Within HSEsol, BaCd18Zn17Se36 in No. 82 is found to have a density of 5.53 g/cc and an energy above the lowest-energy combination of other phases of 35 meV per atom. Within DFT (r2SCAN), AgReO3 in Pn-3 is found to have a density of 8.66 g/cc, an energy above the lowest-energy combination of other phases of 219 meV per atom, a cohesive energy of 4.98 eV/atom and an electronic density of states at the Fermi level N(E_F) of 0.31 per eV per atom. gallium selenide in No. 12 was studied in r2SCAN+rVV10, where its density equals 5.00 g/cc, its energy above the lowest-energy combination of other phases equals 17 meV per atom and its cohesive energy equals 3.53 eV/atom. Experiment gives GaSe (phase not stated) a density of 5.03 g/cm³ (298 K). BeCN2 in No. 36 was studied in DFT (r2SCAN), where its density equals 2.69 g/cc, its energy above the lowest-energy combination of other phases equals -86 meV per atom and its cohesive energy equals 5.83 eV/atom. Within DFT (r2SCAN), Ir2Cu3 in No. 129 is found to have a density of 15.11 g/cc, an energy above the lowest-energy combination of other phases of 35 meV per atom, a cohesive energy of 5.15 eV/atom and an electronic density of states at the Fermi level N(E_F) of 0.60 per eV per atom. Sb3TeSe3 in I-43m was studied in r2SCAN+rVV10, where its density equals 5.93 g/cc, its energy above the lowest-energy combination of other phases equals 90 meV per atom, its cohesive energy equals 2.86 eV/atom and its electronic density of states at the Fermi level N(E_F) equals 0.31 per eV per atom. ditungsten trinitride in No. 166 was studied in DFT (r2SCAN), where its density equals 12.13 g/cc, its cohesive energy equals 6.18 eV/atom and its electronic density of states at the Fermi level N(E_F) equals 0.331 per eV per atom. SrTh5Sb3 in No. 139 was studied in r2SCAN+rVV10, where its density equals 9.53 g/cc, its energy above the lowest-energy combination of other phases equals 18 meV per atom, its cohesive energy equals 5.47 eV/atom and its electronic density of states at the Fermi level N(E_F) equals 0.71 per eV per atom. TiNi7Hg3 in No. 147 was studied in DFT (r2SCAN), where its density equals 11.40 g/cc, its energy above the lowest-energy combination of other phases equals 175 meV per atom, its cohesive energy equals 3.51 eV/atom and its electronic density of states at the Fermi level N(E_F) equals 0.80 per eV per atom. CrCo6IrAs24 in P-1 was studied in DFT (r2SCAN), where its density equals 6.96 g/cc, its energy above the lowest-energy combination of other phases equals 18 meV per atom, its cohesive energy equals 3.65 eV/atom and its electronic density of states at the Fermi level N(E_F) equals 0.01 per eV per atom. Co5Si3 in No. 193 was studied in DFT (r2SCAN), where its density equals 7.21 g/cc, its energy above the lowest-energy combination of other phases equals 46 meV per atom, its cohesive energy equals 5.00 eV/atom and its electronic density of states at the Fermi level N(E_F) equals 0.58 per eV per atom. CuV(PO4)2 in P21/m was studied in DFT (r2SCAN), where its density equals 3.75 g/cc, its energy above the lowest-energy combination of other phases equals 35 meV per atom and its cohesive energy equals 5.32 eV/atom. chalcopyrite magnesium silicon arsenide was studied in DFT (r2SCAN), where its density equals 3.59 g/cc, its energy above the lowest-energy combination of other phases equals -21 meV per atom and its cohesive energy equals 3.45 eV/atom. Within DFT (r2SCAN), ZrTa11Ge24 in C222 is found to have a density of 10.91 g/cc, an energy above the lowest-energy combination of other phases of 37 meV per atom, a cohesive energy of 5.40 eV/atom and an electronic density of states at the Fermi level N(E_F) of 0.40 per eV per atom. La2Os3Zn in No. 194 was studied in DFT (r2SCAN), where its density equals 13.09 g/cc, its cohesive energy equals 5.68 eV/atom and its electronic density of states at the Fermi level N(E_F) equals 0.824 per eV per atom. Within r2SCANh, HgIn14Ge6S28 in P1 is found to have a density of 4.51 g/cc and an energy above the lowest-energy combination of other phases of 84 meV per atom. Fe4Ni5Al10 in R-3m was studied in DFT (r2SCAN), where its density equals 5.66 g/cc, its energy above the lowest-energy combination of other phases equals 47 meV per atom, its cohesive energy equals 4.55 eV/atom and its electronic density of states at the Fermi level N(E_F) equals 0.31 per eV per atom. TlSi9 in No. 166 (no spin) was studied in r2SCAN+rVV10, where its density equals 3.58 g/cc, its cohesive energy equals 4.52 eV/atom and its electronic density of states at the Fermi level N(E_F) equals 0.051 per eV per atom. Mg17Hg12 in No. 217 was studied in DFT (r2SCAN), where its density equals 7.60 g/cc, its energy above the lowest-energy combination of other phases equals 93 meV per atom, its cohesive energy equals 1.33 eV/atom and its electronic density of states at the Fermi level N(E_F) equals 0.34 per eV per atom. Within DFT-PBEsol, spinel tin nitride is found to have a density of 7.41 g/cc and an energy above the lowest-energy combination of other phases of 92 meV per atom. Experimentally, Sn3N4 (Fd-3m) has a density of 7.42 g/cm³ (γ, spinel). Within r2SCAN+rVV10, orthorhombic palladium disulfide in No. 61 is found to have a density of 4.95 g/cc, an energy above the lowest-energy combination of other phases of -30 meV per atom and a cohesive energy of 3.88 eV/atom. In the lab, it shows a density of 4.75 g/cm³. Hf8Ge4Si6SbTe in Amm2 was studied in DFT (r2SCAN), where its density equals 9.79 g/cc, its energy above the lowest-energy combination of other phases equals 37 meV per atom, its cohesive energy equals 5.63 eV/atom and its electronic density of states at the Fermi level N(E_F) equals 0.28 per eV per atom. Within DFT-PBEsol, ZnAl31As31Po in No. 160 is found to have a density of 3.86 g/cc and an energy above the lowest-energy combination of other phases of 14 meV per atom. Cu5As2 in No. 166 was studied in DFT-PBEsol, where its density equals 7.93 g/cc, its energy above the lowest-energy combination of other phases equals 78 meV per atom and its electronic density of states at the Fermi level N(E_F) equals 0.43 per eV per atom. Experiment gives Cu5As2 (koutekite, hexagonal, P63/mmc) a density of 8.38 g/cm³ (calculated from unit cell, X-ray). Within DFT (r2SCAN), antiperovskite Ni3CuN is found to have a density of 8.31 g/cc, an energy above the lowest-energy combination of other phases of -13 meV per atom, a cohesive energy of 4.53 eV/atom and an electronic density of states at the Fermi level N(E_F) of 0.64 per eV per atom. sulvanite-type copper tantalum telluride was studied in DFT (r2SCAN), where its density equals 6.92 g/cc, its energy above the lowest-energy combination of other phases equals -92 meV per atom and its cohesive energy equals 3.91 eV/atom. Within DFT (r2SCAN), ReMn3Co8Ge4 in No. 221 is found to have a density of 9.76 g/cc, an energy above the lowest-energy combination of other phases of 41 meV per atom, a cohesive energy of 4.56 eV/atom and an electronic density of states at the Fermi level N(E_F) of 0.35 per eV per atom. Within DFT (r2SCAN), Tb2MoSi2 in No. 12 is found to have a density of 7.57 g/cc, an energy above the lowest-energy combination of other phases of 52 meV per atom and an electronic density of states at the Fermi level N(E_F) of 0.37 per eV per atom. Within r2SCAN+rVV10, BaPbS2 in No. 141 is found to have a density of 5.77 g/cc, an energy above the lowest-energy combination of other phases of 14 meV per atom and a cohesive energy of 4.42 eV/atom. BaPdPt2 in C2/m was studied in DFT (r2SCAN), where its density equals 12.21 g/cc, its energy above the lowest-energy combination of other phases equals 45 meV per atom, its cohesive energy equals 5.02 eV/atom and its electronic density of states at the Fermi level N(E_F) equals 0.42 per eV per atom. CdIn2GeP4 in No. 31 was studied in r2SCAN+rVV10, where its density equals 4.69 g/cc, its energy above the lowest-energy combination of other phases equals 7 meV per atom and its cohesive energy equals 3.36 eV/atom. Cu2Mn3(AsO4)3 in No. 15 was studied in r2SCAN+U, where its density equals 4.63 g/cc and its energy above the lowest-energy combination of other phases equals -17 meV per atom.